Within r2SCAN, a (112)-oriented surface of Ni₃Ir₂ in C2/m is found to have a surface formation energy of 2.21 J/m².
CsGaP in Immm was studied in r2SCAN, where its bulk modulus K equals 23 GPa.
A (110)-oriented surface of Sc₅Rh₄Si₁₀ in P4/mbm was studied in BEEF-vdW, on RPBE's structures, where its E_ads(H) from BEEF-vdW equals -0.35 eV, its CO adsorption energy (BEEF-vdW) equals -1.37 eV and its difference in adsorption energies (H minus CO) at the BEEF-vdW level equals 1.02 eV.
Ba₄Sc₃O₁₀ in I4/mmm was studied in r2SCAN, where its bulk modulus K equals 111 GPa.
Within r2SCANh, erbium dititanate pyrochlore is found to have a formation enthalpy of -3.72 eV/atom.
Na₂SnSe₃ in P2₁/c was studied in the study of doping limits (r2SCAN+rVV10, against HSE06's band edges), where its n-type doping limit (E_CBM − EF) equals 0.40 eV.
Within r2SCANh, ordered Hf₀.₁₂₅Ti₀.₈₇₅O₂ in Imm2 (NM calculation) is found to have a calculated VBM–CBM gap of 3.25 eV.
Within an optimally tuned hybrid, grossular garnet Ca₃Al₂Si₃O₁₂ is found to have a calculated VBM–CBM gap of 8.76 eV.
Within HSE06, Ag₂CdSiSe₄ in Pmn2₁ is found to have a formation enthalpy of -0.48 eV/atom.
Within r2SCAN, for its lowest face, TbAsTe in Pnma is found to have a surface formation energy per unit area of 0.22 J/m² and a work function of 5.70 eV.
In₂AlN₃ in Cmc2₁ was studied in HSE06, where its formation enthalpy equals -0.44 eV/atom.
Within r2SCAN+rVV10, a (112̄2)-oriented surface of Hf₆CO in P3̄1c is found to have a work function φ of 4.01 eV.